| crystal | case | functional | remark | stable charge across the gap of GaN [e] |
|---|---|---|---|---|
| N dangling bond (backed by three Ga) with added H near the interface of SiO2 on GaN(1-100) | in the GaN, 1.0 Å away from interface 1 | HISS | one site in one model; shallow levels aren't counted; a lower structure may be missing | 0.00 |
| N vacancy with added O near the interface of pseudomorphic Al0.25Ga0.75N on GaN(0001) | 1.6 Å into the GaN from its (0001) gallium-face interface with Al₀.₂₅Ga₀.₇₅N (interface 1) | HISS | one site in one model; shallow levels aren't counted | 1 |
| N dangling bond (backed by three Ga) with added H near the interface of Al2O3 on GaN(0001) | 1.2 Å into the GaN from its (0001̄) nitrogen-face interface with Al₂O₃ (interface 2) | DFT-HSE06 | one site in one model; shallow levels aren't counted; a lower structure may be missing | 0.00 |
| near-interfacial oxygen vacancy in the HfO₂/GaN(0001) system | HfO₂/GaN interface #1 (Ga-polar, (0001)), 2.5 Å on the amorphous HfO₂ side, bonded to 3 Hf | DFT-HSE06 | one site in one model; shallow levels aren't counted; a lower structure may be missing | 2 |